With HSE06 on r2SCAN geometries, we obtain for an O atom (bonded to 1 In, 1 Ga and 1 Zn; 1.65 Å from the defect) at interstitial H (charge -1; as a hydroxyl; nearest metals Zn at 2.4 Å, In at 2.6 Å, Ga at 2.6 Å, Ga at 2.6 Å and Zn at 2.7 Å) in amorphous In-Ga-Zn-O (In:Ga:Zn = 1:3:6) (remark: such values missed their lab check; a learned potential made the glass; metals trap two of the electrons, and in HSE06 such forms are almost never as stable as charge +1) a C_Q (e²qQ/h) of ¹⁷O of 4.11 MHz.
With LAK on r2SCAN geometries, we obtain for an O atom (bonded to 3 In and 1 Ga; 2.55 Å from the defect) at interstitial H (charge -1; as H on metal; nearest metals Ga at 1.6 Å, Ga at 2.9 Å, In at 2.9 Å, In at 3.0 Å and Ga at 3.2 Å) in In-Ga-O in the amorphous phase (In:Ga at. ratio 3:1) (remark: such values missed their lab check; a learned potential made the glass; usually not the lowest form at this charge) a C_Q (e²qQ/h) of ¹⁷O of 1.46 MHz.
With r2SCAN, we obtain for an O atom (bonded to 2 In and 1 Ga; 3.58 Å from the defect) at interstitial H (charge +1; as a hydroxyl; nearest metals In at 2.5 Å, Zn at 2.5 Å, Zn at 2.8 Å, In at 2.9 Å and In at 3.0 Å) in amorphous In-Ga-Zn-O (In:Ga:Zn = 3:2:1) (remark: such values missed their lab check; a learned potential made the glass) a C_Q (e²qQ/h) of ¹⁷O of 4.98 MHz and a quadrupolar asymmetry parameter ηQ of 0.72.
With HSE06 on r2SCAN geometries, we obtain for an O atom (bonded to 3 In and 1 Ga; to 2 In and 1 Ga without the defect; 2.97 Å from the defect) at an O vacancy holding two H (charge 0; as two H on metals; the missing O was bonded to 2 In and 1 Ga; nearest metals Ga at 1.8 Å, In at 2.1 Å, In at 2.5 Å, Ga at 3.0 Å and Zn at 3.0 Å) in amorphous In-Ga-Zn-O (In:Ga:Zn = 2:3:1) (remark: such values missed their lab check; a learned potential made the glass) a C_Q (e²qQ/h) of ¹⁷O of -2.22 MHz.
With LAK on r2SCAN geometries, we obtain for an O atom (bonded to 4 In; 3.48 Å from the defect) at interstitial H (charge -1; as H on metal; nearest metals In at 1.8 Å, In at 1.9 Å, In at 2.9 Å, In at 3.0 Å and Ga at 3.7 Å) in In-Ga-O in the amorphous phase (In:Ga at. ratio 2:1) (remark: such values missed their lab check; a learned potential made the glass; usually not the lowest form at this charge) a C_Q (e²qQ/h) of ¹⁷O of 1.53 MHz.
With HSE06 on r2SCAN geometries, we obtain for an O atom (bonded to 3 In at 2.06 to 2.11 Å) in amorphous In-Ga-Zn-O (In:Ga:Zn = 5:1:6) (quenched structure 6, no defects) (remark: such values missed their lab check; a learned potential made the glass) a C_Q (e²qQ/h) of ¹⁷O of 5.15 MHz.
Calculations on an O atom (bonded to 1 In and 4 Zn; to 1 In and 3 Zn without the defect; 3.03 Å from the defect) at an O vacancy holding one H (charge -1; as H on metal; the missing O was bonded to 4 Zn; nearest metals Zn at 1.7 Å, Zn at 1.8 Å, Zn at 2.3 Å, Zn at 3.2 Å and Zn at 3.4 Å) in In-Zn-O in the amorphous phase (In:Zn at. ratio 1:2) with HSE06 on r2SCAN geometries (remark: such values missed their lab check; a learned potential made the glass; it may ionize in a larger cell; metals trap two of the electrons, and in HSE06 such forms are almost never as stable as charge +1; includes a lasting rearrangement of the glass) yield a C_Q (e²qQ/h) of ¹⁷O of -3.46 MHz.
With HSE06 on r2SCAN geometries, we obtain for an O atom (bonded to 4 Ga; 2.83 Å from the defect) at an O vacancy holding two H (charge 0; as two H on metals; the missing O was bonded to 3 Ga; nearest metals Ga at 1.9 Å, Ga at 2.1 Å, Ga at 2.6 Å, Ga at 3.0 Å and Ga at 3.4 Å) in Ga-Zn-O in the amorphous phase (Ga:Zn at. ratio 5:1) (remark: such values missed their lab check; a learned potential made the glass) a C_Q (e²qQ/h) of ¹⁷O of 3.14 MHz.
With r2SCAN, we obtain for an O atom (bonded to 2 Ga and 1 Zn at 1.87 to 1.90 Å) in Ga-Zn-O in the amorphous phase (Ga:Zn at. ratio 1:2) (quenched structure 5, no defects) (remark: such values missed their lab check; a learned potential made the glass) a C_Q (e²qQ/h) of ¹⁷O of 4.56 MHz and a quadrupolar asymmetry parameter ηQ of 0.28.
With HSE06 on r2SCAN geometries, we obtain for an O atom (bonded to 4 In; 3.52 Å from the defect) at an O vacancy holding one H (charge +1; as H on metal; the missing O was bonded to 1 In and 2 Ga; nearest metals Ga at 1.7 Å, Ga at 2.2 Å, In at 2.3 Å, In at 3.0 Å and Zn at 3.4 Å) in amorphous In-Ga-Zn oxide (In:Ga:Zn = 2:1:1) (remark: such values missed their lab check; a learned potential made the glass) a C_Q (e²qQ/h) of ¹⁷O of 2.39 MHz.
With LAK on r2SCAN geometries, we obtain for an O atom (bonded to 2 In and 2 Ga; 3.96 Å from the defect) at an O vacancy holding one H (charge -1; as H on metal; the missing O was bonded to 1 In and 2 Ga; nearest metals Ga at 1.6 Å, In at 1.7 Å, Ga at 2.1 Å, Ga at 3.2 Å and Ga at 3.8 Å) in amorphous In-Ga oxide (In:Ga = 1:2) (remark: such values missed their lab check; a learned potential made the glass; metals trap two of the electrons, and in HSE06 such forms are almost never as stable as charge +1) a C_Q (e²qQ/h) of ¹⁷O of -3.76 MHz.
With HSE06 on r2SCAN geometries, we obtain for an O atom (bonded to 2 Ga and 1 Zn; 2.94 Å from the defect) at an O vacancy (charge +2; the missing O was bonded to 2 In, 1 Ga and 1 Zn; nearest metals In at 2.3 Å, In at 2.5 Å, Ga at 2.5 Å, Zn at 2.5 Å and In at 3.3 Å) in amorphous In-Ga-Zn-O (In:Ga:Zn = 1:2:1) (remark: such values missed their lab check; a learned potential made the glass) a C_Q (e²qQ/h) of ¹⁷O of 6.50 MHz.
With HSE06 on r2SCAN geometries, we obtain for an O atom (bonded to 1 In and 3 Zn at 1.98 to 2.24 Å) in In-Zn-O in the amorphous phase (In:Zn at. ratio 1:1) (quenched structure 7, no defects) (remark: such values missed their lab check; a learned potential made the glass; the sign means little, as η is near 1) a C_Q (e²qQ/h) of ¹⁷O of 2.65 MHz.
Calculations on an O atom (bonded to 3 Ga and 1 Zn; 3.50 Å from the defect) at interstitial H (charge +1; as a hydroxyl; nearest metals Zn at 2.5 Å, Ga at 2.5 Å, Ga at 2.6 Å, Zn at 2.6 Å and Ga at 2.7 Å) in amorphous In-Ga-Zn oxide (In:Ga:Zn = 1:4:1) with HSE06 on r2SCAN geometries (remark: such values missed their lab check; a learned potential made the glass) yield a C_Q (e²qQ/h) of ¹⁷O of -3.42 MHz.
Calculations on an O atom (bonded to 3 In; 3.44 Å from the defect) at interstitial H (charge -1; as H on metal; nearest metals Zn at 1.6 Å, Zn at 1.8 Å, Zn at 2.9 Å, In at 2.9 Å and In at 3.1 Å) in In-Zn-O in the amorphous phase (In:Zn at. ratio 2:1) with HSE06 on r2SCAN geometries (remark: such values missed their lab check; a learned potential made the glass; usually not the lowest form at this charge) yield a C_Q (e²qQ/h) of ¹⁷O of 4.68 MHz.
With HSE06 on r2SCAN geometries, we obtain for an O atom (bonded to 1 In and 3 Ga at 1.82 to 2.28 Å) in In-Ga-O in the amorphous phase (In:Ga at. ratio 1:5) (quenched structure 7, no defects) (remark: such values missed their lab check; a learned potential made the glass; the sign means little, as η is near 1) a C_Q (e²qQ/h) of ¹⁷O of 4.41 MHz.
Calculations on an O atom (bonded to 3 Ga; 2.30 Å from the defect) at an O vacancy holding two H (charge 0; as two H on metals; the missing O was bonded to 3 Ga; nearest metals Ga at 1.7 Å, Ga at 2.1 Å, Ga at 2.9 Å, Ga at 3.2 Å and Ga at 3.5 Å) in am-Ga2O3 with r2SCAN (remark: such values missed their lab check; a learned potential made the glass) yield a C_Q (e²qQ/h) of ¹⁷O of 5.51 MHz and a quadrupolar asymmetry parameter ηQ of 0.46.
With HSE06 on r2SCAN geometries, we obtain for an O atom (bonded to 2 In and 2 Zn; 3.11 Å from the defect) at an O vacancy holding one H (charge -1; as H on metal; the missing O was bonded to 2 In and 2 Zn; nearest metals Zn at 1.9 Å, In at 2.1 Å, Zn at 2.7 Å, In at 3.0 Å and Ga at 3.2 Å) in amorphous In-Ga-Zn oxide (In:Ga:Zn = 1:1:2) (remark: such values missed their lab check; a learned potential made the glass; metals trap two of the electrons, and in HSE06 such forms are almost never as stable as charge +1) a C_Q (e²qQ/h) of ¹⁷O of 1.61 MHz.
Calculations on an O atom (bonded to 3 In and 1 Ga at 1.94 to 2.52 Å) in amorphous In-Ga-Zn-O (In:Ga:Zn = 2:1:3) (quenched structure 5, no defects) with HSE06 on r2SCAN geometries (remark: such values missed their lab check; a learned potential made the glass) yield a C_Q (e²qQ/h) of ¹⁷O of 3.40 MHz.
With LAK on r2SCAN geometries, we obtain for an O atom (bonded to 2 Ga and 1 Zn; 3.02 Å from the defect) at an O vacancy (charge +2; the missing O was bonded to 2 Ga and 2 Zn; nearest metals Ga at 2.2 Å, Zn at 2.4 Å, Ga at 2.4 Å, Zn at 2.7 Å and Zn at 2.8 Å) in Ga-Zn-O in the amorphous phase (Ga:Zn at. ratio 2:1) (remark: such values missed their lab check; a learned potential made the glass) a C_Q (e²qQ/h) of ¹⁷O of 4.97 MHz.
With r2SCAN, we obtain for an O atom (bonded to 2 In and 1 Zn at 1.86 to 2.15 Å) in amorphous In-Ga-Zn oxide (In:Ga:Zn = 4:1:1) (defect-free, quenched sample 6) (remark: such values missed their lab check; a learned potential made the glass) a C_Q (e²qQ/h) of ¹⁷O of 4.56 MHz and a quadrupolar asymmetry parameter ηQ of 0.45.
Calculations on an O atom (bonded to 1 In, 1 Ga and 1 Zn; to 1 In, 1 Ga and 2 Zn without the defect; 2.23 Å from the defect) at an O vacancy with one H 3.2 Å away (charge -1; as H on metal; the missing O was bonded to 3 In and 1 Ga; the metals nearest to the vacant site are Zn at 1.4 Å, In at 1.8 Å, In at 2.3 Å, Ga at 3.0 Å and Ga at 3.5 Å) in reduced-density amorphous InGaZnO4 (ρ = 5.53 g cm⁻³) with LAK on r2SCAN geometries (remark: such values missed their lab check; a learned potential made the glass; metals trap two of the electrons, and in HSE06 such forms are almost never as stable as charge +1; includes a lasting rearrangement of the glass) yield a C_Q (e²qQ/h) of ¹⁷O of 5.23 MHz.
Calculations on an O atom (bonded to 3 In; 3.32 Å from the defect) at an O vacancy with one H 4.3 Å away (charge -1; as H on metal; the missing O was bonded to 1 In and 2 Ga; the metals nearest to the vacant site are Ga at 1.6 Å, Ga at 1.7 Å, In at 1.8 Å, Ga at 2.7 Å and Ga at 4.2 Å) in amorphous In-Ga oxide (In:Ga = 1:1) with HSE06 on r2SCAN geometries (remark: such values missed their lab check; a learned potential made the glass; metals trap two of the electrons, and in HSE06 such forms are almost never as stable as charge +1) yield a C_Q (e²qQ/h) of ¹⁷O of 4.86 MHz.
With HSE06 on r2SCAN geometries, we obtain for an O atom (bonded to 1 Ga and 3 Zn; 2.54 Å from the defect) at an O vacancy (charge +2; the missing O was bonded to 1 Ga and 2 Zn; nearest metals Ga at 1.8 Å, Zn at 2.1 Å, Zn at 2.5 Å, Zn at 3.2 Å and Zn at 3.6 Å) in Ga-Zn-O in the amorphous phase (Ga:Zn at. ratio 1:5) (remark: such values missed their lab check; a learned potential made the glass) a C_Q (e²qQ/h) of ¹⁷O of 3.02 MHz.